First-principles data

When the point defect Vac_Ba in BaO5Si2 (Pnma, no. 62) (in the growth regime where the defect forms most readily) is calculated with r²SCAN with HSE06 band edges, the formation energy with Fermi level at valence band top (charge +2) is 4.56 eV, the formation energy with Fermi level at valence band top (charge -1) is 6.05 eV and the formation energy with Fermi level at valence band top (charge -2) is 8.56 eV.
We ran HSE06 on the Ga_Zn–W_In center in GaInO4Zn (P2/m, no. 10) (ordered alloy) (remark: Ga_Zn–W_In(+4) may not be converged) and found that its transition level above valence band (+4/+3) is 1.91 eV and its transition level below conduction band (+4/+3) is 1.07 eV.
When the point defect Al_Be in BeTe4Zn3 (P-43m, no. 215) is calculated with r²SCAN+rVV10 with HSE06 band edges, the zero phonon line (hole capture at charge -1) is 2.10 eV, the relaxation energy (hole capture at charge -1) is 0.55 eV, the emission peak if radiative (hole capture at charge -1) is 1.55 eV and the emission width at 300 K (hole capture at charge -1) is 0.40 eV.
We ran r²SCAN+rVV10 on EuF12Sb2 (C2, no. 5) and found that its energy of formation is -2.8 eV per atom.